| crystal | symmetry | theory | average volume per atom [Å³/atom] |
|---|---|---|---|
| hexagonal LuGaO₃ | P6₃cm | r2SCAN | 11.8 |